[r2SCAN+rVV10] V(110) coating on Al-terminated Ti3AlC2(0001): work of separation = 3.95 J/m², work of adhesion (at most twice the metal's surface energy) = 3.95 J/m², contact angle = 69 degrees, spacing = 2.12 Å
[r2SCAN+rVV10] film of C49 HfGe2(021) on rhombohedral Sb(0001): work of separation = 0.70 J/m², shortest distance across = 2.73 Å, contact potential = 0.51 eV
[r2SCAN+rVV10] film of orthorhombic IrSi(011) on orthorhombic GeS(100) (remark: this method failed a lab check: work of separation): work of separation = 1.14 J/m²
[r2SCAN+rVV10] Bi(0001) coating on YB2(10−11) (remark: this method failed its lab check): work of separation = 1.29 J/m², work of adhesion (at most twice the metal's surface energy) = 0.62 J/m², contact angle = 0 degrees
[r2SCAN+rVV10] film of tetragonal Sn(110) on cubic ScSb(100): work of separation = 1.00 J/m², shortest distance across = 3.02 Å, contact potential = 0.28 eV
[r2SCAN+rVV10] film of tetragonal TaO2(100) on orthorhombic FeP2(001) (remark: this method failed a lab check: work of separation): work of separation = 2.03 J/m²
[r2SCAN+rVV10] film of tetragonal LaOBr(001) on tetragonal PbClF(001): work of separation = 0.47 J/m², shortest distance across = 3.27 Å, interface dipole = 0.03 eV
[r2SCAN+rVV10] film of tetragonal BaSe3(100) on rhombohedral Fe2O3(0001): work of separation = 0.98 J/m², shortest distance across = 2.39 Å, interface dipole = 1.94 eV
[r2SCAN+rVV10] W(110) coating on Ti-terminated Ti2GaC(0001): work of separation = 5.85 J/m², work of adhesion (at most twice the metal's surface energy) = 5.85 J/m², contact angle = 60 degrees, spacing = 2.33 Å
[r2SCAN+rVV10] Fm-3m VN(100) on I4/mcm CuAl2(101): work of separation = 1.68 J/m², shortest distance across = 1.90 Å, contact potential = -1.04 eV
[r2SCAN+rVV10] Au(111) on MgGa2O4(001) (spinel structure) (remark: this method failed a lab check: a work of adhesion's change between two substrates): work of separation = 0.72 J/m², work of adhesion (at most twice the metal's surface energy) = 0.72 J/m², contact angle = 114 degrees
[r2SCAN+rVV10] Sb(0001) coating on N-terminated Ta2N(0001): work of separation = 0.45 J/m², work of adhesion (at most twice the metal's surface energy) = 0.45 J/m², contact angle = 60 degrees, spacing = 2.38 Å
[r2SCAN+rVV10] film of rhombohedral KSmS2(10-14) on monoclinic SrBi2O4(100): work of separation = 0.38 J/m², shortest distance across = 2.40 Å, interface dipole = 0.49 eV
[r2SCAN+rVV10] film of trigonal SnS2(0001) on rhombohedral Ge4As2Te7(0001): work of separation = 0.24 J/m², shortest distance across = 3.57 Å, interface dipole = 0.54 eV
[r2SCAN+rVV10] film of cubic CdTe(100) on cubic PbTe(100): work of separation = 0.56 J/m², shortest distance across = 3.14 Å, interface dipole = 0.48 eV
[r2SCAN+rVV10] Pd(111) coating on YTaO4(010) (remark: this method failed a lab check: a work of adhesion's change between two substrates): work of separation = 0.80 J/m², work of adhesion (at most twice the metal's surface energy) = 0.80 J/m², contact angle = 125 degrees
[r2SCAN+rVV10] BL Pt2TlS3: work of separation = 0.478 J/m², shear stiffness = 38.2 GPa/nm, gap between the layers' outermost nuclei = 1.405 Å
[r2SCAN+rVV10] film of MgCu2-type YPt2(100) on tetragonal Sr2ZnN2(001) (remark: this method failed a lab check: work of separation): work of separation = 1.89 J/m²
[r2SCAN+rVV10] I4/mmm TiAl3(112) on R-3c LaCuO3(10-14): work of separation = 5.03 J/m², shortest distance across = 1.77 Å, contact potential = -1.78 eV
[r2SCAN+rVV10] film of hexagonal MoSe2(0001) on monoclinic As2Se3(010): work of separation = 0.29 J/m², shortest distance across = 3.28 Å, interface dipole = 0.00 eV
[r2SCAN+rVV10] film of cubic Ba2MgWO6(111) on rhombohedral CaPdF6(01-12): work of separation = 1.10 J/m², shortest distance across = 1.96 Å, interface dipole = -2.67 eV
[r2SCAN+rVV10] film of tetragonal MgF2(110) on antifluorite K2S(110): work of separation = 0.52 J/m², shortest distance across = 2.46 Å, interface dipole = 1.85 eV
[r2SCAN+rVV10] film of orthorhombic Pd2B(110) on monoclinic HgCdO2(100) (remark: this method failed a lab check: work of separation): work of separation = 1.84 J/m²
[r2SCAN+rVV10] film of post-perovskite CaPtO3(010) on hexagonal MoTe2(0001): work of separation = 0.71 J/m², shortest distance across = 3.27 Å, interface dipole = -2.30 eV
[r2SCAN+rVV10] film of cubic ZnS(110) on tetragonal Si3Ge(112) [diamond structure (110)]: work of separation = 1.97 J/m², shortest distance across = 2.25 Å, interface dipole = -0.35 eV
[r2SCAN+rVV10] film of hexagonal Hf5Al3N(10-10) on cubic CoCr2O4(110) (remark: this method failed a lab check: work of separation): work of separation = 3.35 J/m²
[r2SCAN+rVV10] Cu(001) coating on Nb2O5(111) (remark: this method failed a lab check: a work of adhesion's change between two substrates): work of separation = 1.10 J/m², work of adhesion (at most twice the metal's surface energy) = 1.10 J/m², contact angle = 117 degrees
[r2SCAN+rVV10] Pd(001) coating on SrMoO3(110): work of separation = 2.10 J/m², work of adhesion (at most twice the metal's surface energy) = 2.10 J/m², contact angle = 90 degrees, spacing = 1.64 Å
[r2SCAN+rVV10] film of orthorhombic Bi2SiO5(110) on orthorhombic perovskite YScO3(100): work of separation = 1.46 J/m², shortest distance across = 2.08 Å, interface dipole = -0.68 eV
[r2SCAN+rVV10] film of cubic Pd16S7(110) on rhombohedral RbTbSe2(10-14) (remark: this method failed a lab check: work of separation): work of separation = 1.16 J/m²
[r2SCAN+rVV10] film of monoclinic Cu2SiS3(010) on cubic CsBr(110): work of separation = 0.37 J/m², shortest distance across = 2.35 Å, interface dipole = 1.65 eV
[r2SCAN+rVV10] Ru(0001) coating on Hf-terminated SrHfO3(010) (remark: this method failed a lab check: a work of adhesion's change between two substrates): work of separation = 1.68 J/m², work of adhesion (at most twice the metal's surface energy) = 1.68 J/m², contact angle = 119 degrees